| Compound | System | Theory | Remark | net Pt deposition per ALD cycle at 100 °C [atoms/nm²] | net Pt deposition per ALD cycle at 200 °C [atoms/nm²] | net Pt deposition per ALD cycle at 300 °C [atoms/nm²] | net Pt deposition per ALD cycle at 400 °C [atoms/nm²] |
|---|---|---|---|---|---|---|---|
| thermal ALD of Pt on Pt(111) from Pt(CH3)3Cp, then O3, then H2 | doses: 10 Pa for 2 s then 100 Pa for 10 s then 100 Pa for 10 s, with 5 s purges | a mean-field microkinetic model on r²SCAN+rVV10//rev-vdW-DF2 (worse than guessing on published processes) | this model missed its lab check; the precursor already loosens a ligand as it lands; the model has no sink for the precursor's carbon, so any that stays limits growth; self-limited growth | 1.3 | 2.0 | 2.6 | 2.2 |